Simulation summary

In2Pt4LaCa (space group P-6m2) | HSE12s | near-Fermi-level density of states (DOS, window half-width ≈ 0.4 eV): 0.358 states/eV per atom
GaMg3 (space group Pmmn), substitutional Al on the Ga site, site fraction 1/8 | LDA (remark: doubtful) | near-Fermi-level density of states (DOS, window half-width ≈ 0.4 eV): 0.389 states/eV per atom
V3ZrC4 (space group R-3m), neutral C vacancy (next to 3 V and 3 Zr), 32 atoms per supercell | r2SCAN+SOC | near-Fermi-level density of states (DOS, window half-width ≈ 0.4 eV): 0.486 states/eV per atom
BaInO3 (space group Pm-3m), neutral Ba vacancy, 35-atom cell | optPBE-vdW | near-Fermi-level density of states (DOS, window half-width ≈ 0.4 eV): 1.073 states/eV per atom
delta-AuSn (space group P63/mmc), Pd substituting for Sn, 25% Pd | M06-SX | near-Fermi-level density of states (DOS, window half-width ≈ 0.4 eV): 0.349 states/eV per atom
L12 Cu3Pd (space group Pm-3m) | WC | near-Fermi-level density of states (DOS, window half-width ≈ 0.4 eV): 0.409 states/eV per atom
W (space group Pm-3n) | r2SCAN | near-Fermi-level density of states (DOS, window half-width ≈ 0.4 eV): 0.368 states/eV per atom
La2MgGe2 (space group P4/mbm), neutral interstitial La, 30 atoms per supercell | HSE06 | near-Fermi-level density of states (DOS, window half-width ≈ 0.4 eV): 0.328 states/eV per atom
HgIr2O6 (space group P-31m) | r2SCAN | near-Fermi-level density of states (DOS, window half-width ≈ 0.4 eV): 0.589 states/eV per atom | spin polarization ratio near the Fermi energy: -6.22 % | largest single-site spin moment (m_max): 0.600 Bohr magnetons
CrNbS5 (space group P21/m) | rVV10 | near-Fermi-level density of states (DOS, window half-width ≈ 0.4 eV): 0.307 states/eV per atom | spin polarization ratio near the Fermi energy: 61.45 % | largest single-site spin moment (m_max): 2.477 Bohr magnetons
W3NbSe6Te2 (space group Pm) | vdW-DF-cx | near-Fermi-level density of states (DOS, window half-width ≈ 0.4 eV): 0.322 states/eV per atom
Pt2NiCo (space group P-1) | r2SCAN | near-Fermi-level density of states (DOS, window half-width ≈ 0.4 eV): 0.864 states/eV per atom | spin polarization ratio near the Fermi energy: -63.00 % | largest single-site spin moment (m_max): 2.210 Bohr magnetons | ΔE_mix vs. C2/m NiPt and C2/m CoPt: -10.05 meV/atom